Simulation summary

GGA-PBEsol gives a substitutional tantalum atom in diamond-cubic germanium in Fd-3m, #227 (q = -1, 2 unpaired spins) (remark: from a small supercell, whose images affect the defect strongly) a distance from Ta to Ge (the 4 nearest Ge) of 2.51 Å.